Simulation summary

TiSi₂C₃ (Cm), neutral Ti vacancy (site 2 of 2), 48-atom supercell, referenced to the pure elements | r²SCAN-L (remark: doubtful: it includes the strain energy of another functional's geometry) | energy of formation 6.2 eV
Sc₂C (P-3m1), Sc-site Sb, 1 out of 18 | rSCAN (remark: doubtful: it includes the strain energy of another functional's geometry) | substitution energy E_sub 1.8 eV